Calculated properties

## Ti3SnO8 (Cmmm)
r2SCAN+rVV10 results
bulk modulus B0: 233 GPa

## SrAg3 (Pnma)
r²SCAN results
D_calc: 7.25 g/cm^3
energy relative to the most stable decomposition products: 30 meV atom⁻¹
cohesive energy Ec: 2.80 eV per atom
density of states at the Fermi level: 0.32 per eV per atom

## (210) ScFe4Si2 surface (Pnnm)
r²SCAN results
surface energy per unit area: 2.3 J/m^2

## Zn2Al4Si5O18 (Cccm)
r²SCAN results
D_calc: 2.83 g/cm^3
energy relative to the most stable decomposition products: 44 meV atom⁻¹
cohesive energy Ec: 6.08 eV per atom